{"formula": "B4P2AsSb", "sg": "Cm", "case": "(010) surface, 8.4 Å film", "xc": "BEEF-vdW", "remark": "doubtful: it includes the strain energy of another functional's geometry", "surface energy [J/m²]": 1.44}
{"formula": "hexagonal Y6MnSn2", "sg": "P-62m, no. 189", "xc": "optB88-vdW", "remark": "doubtful: it includes the strain energy of another functional's geometry", "formation energy [eV per atom]": -0.40}
{"formula": "monoclinic nickel tungsten oxide", "sg": "P21/c, no. 14", "case": "(010) facet, film 7.0 angstroms in thickness", "xc": "vdW-DF-cx", "largest spin moment on one atom [μB]": 1.544}
{"formula": "columbite titanium(IV) oxide", "case": "(110) facet, film 10.5 angstroms in thickness", "xc": "OFR2", "electron affinity [eV]": 4.31, "expt.": "TiO2 (phase not stated): electron affinity 4.8 eV (single crystal, (110) face, derived from measured work function minus bulk Fermi level depth, UPS and conductivity)"}